| formula | space group | system | functional | remark | highest Γ-point phonon frequency [cm^-1] |
|---|---|---|---|---|---|
| Rb<sub>2</sub>AuI | R-3m, No. 166 | - | SevenNet-l3i5 (machine-learned potential) | without LO-TO splitting | 79 |
| Cd<sub>2</sub>MgSeTe<sub>2</sub> | Imm2, No. 44 | - | DFT-PBEsol | without LO-TO splitting | 263 |
| L12 Au<sub>3</sub>Ni | - | - | MACE-MPA-0 (machine-learned potential) | without LO-TO splitting | 151 |
| Sc3Bi2AgSe8 | R3m | - | MACE-MPA-0 (machine-learned potential) | without LO-TO splitting | 238 |
| rhombohedral Hg₄SSeTe₂ | R3m, no. 160 | - | DFT-HSE06 | without LO-TO splitting | 245 |
| InGa3P3Sb | P3m1 | - | PET-MAD-S 1.6 (machine-learned potential) | without LO-TO splitting | 376 |
| Pb<sub>5</sub>HgTe<sub>6</sub> | C2/m, No. 12 | - | DFT-PBEsol | without LO-TO splitting | 110 |
| TiAu<sub>5</sub> | Cmmm, No. 65 | at 10 gigapascals | DFT-PBEsol | without LO-TO splitting | 231 |
| LaLuCo<sub>2</sub>Si<sub>2</sub> | Imma, No. 74 | under uniaxial strain of +2.4% in the [100] direction | DFT-PBEsol | without LO-TO splitting | 371 |
| In<sub>2</sub>Ge<sub>2</sub>ScGaS<sub>6</sub> | C2, No. 5 | - | DFT-HSE06 | without LO-TO splitting | 309 |
| LiYNiSi | F-43m | - | MACE-MPA-0 (machine-learned potential) | without LO-TO splitting | 443 |
| VNO<sub>2</sub>F<sub>6</sub> | Cmmm, No. 65 | at 1 gigapascals | vdW-DF2 | without LO-TO splitting | 2191 |
| L12 NbRh<sub>3</sub> | - | - | PET-OMat-S (machine-learned potential) | without LO-TO splitting | 206 |
| magnesium orthovanadate | Cmce, No. 64 | (001) in-plane biaxial strain of +1% | DFT-r2SCAN | without LO-TO splitting | 918 |
| BaNbP2O8 | C2/m | +2.25% uniaxial strain along [100], other dimensions held | DFT-r2SCAN | without LO-TO splitting | 1180 |
| SrZnInSi<sub>2</sub> | Imm2, No. 44 | - | DFT-HSE06 | without LO-TO splitting | 331 |
| La4O4TeS | Cmmm | - | DFT-PBEsol | without LO-TO splitting | 535 |
| In<sub>4</sub>Al<sub>3</sub>GaO<sub>12</sub> | P-1, No. 2 | - | SevenNet-0 (machine-learned potential) | without LO-TO splitting | 652 |
| Zr2Ti2PbAs | I4mm | on the lattice of Zr2Ti2PbSb | DFT-PBEsol | without LO-TO splitting | 279 |
| RbKGaF<sub>5</sub> | Pmmm, No. 47 | - | PET-MAD-S 1.6 (machine-learned potential) | without LO-TO splitting | 524 |
| Ba<sub>3</sub>Mg<sub>3</sub>SbAs<sub>2</sub>H<sub>3</sub> | R3, No. 146 | - | DFT-PBEsol | without LO-TO splitting | 915 |
| Y<sub>3</sub>GaAl<sub>2</sub>N<sub>6</sub> | P3m1, No. 156 | - | DFT-PBEsol | without LO-TO splitting | 780 |
| SiBr<sub>2</sub>Cl | C2/m, No. 12 | at 0.5 gigapascals | r2SCAN+D3(BJ) | without LO-TO splitting | 593 |
| MgInCl<sub>3</sub> | Pm-3m, No. 221 | - | DFT-PBEsol | without LO-TO splitting | 303 |
| WCrSi<sub>2</sub>C<sub>4</sub> | P3m1, No. 156 | - | DFT-PBEsol | without LO-TO splitting | 790 |
| Sn<sub>3</sub>Pb<sub>3</sub>S<sub>2</sub>Se<sub>4</sub> | C2, No. 5 | - | PET-OMat-S (machine-learned potential) | without LO-TO splitting | 185 |
| Ag6InSb | P-6m2 | - | DFT-PBEsol | without LO-TO splitting | 157 |
| K<sub>2</sub>ThCl<sub>4</sub>IBr | Cm, No. 8 | - | DFT-HSE06 | without LO-TO splitting | 291 |
| Na2BeGeSe3S | P1 | +0.75% biaxial strain in the (001) plane | DFT-r2SCAN | without LO-TO splitting | 521 |
| PdTe2 | P-3m1 | +2% uniaxial strain along [11-20], other dimensions held | rev-vdW-DF2 | without LO-TO splitting | 174 |
| LuTaSe<sub>4</sub> | P2/c, No. 13 | under uniaxial strain of -1% in the [010] direction | PET-OMat-S (machine-learned potential) | without LO-TO splitting | 258 |
| RbK2InCl4 | P2/m | -0.75% biaxial strain in the (001) plane | DFT-PBEsol | without LO-TO splitting | 149 |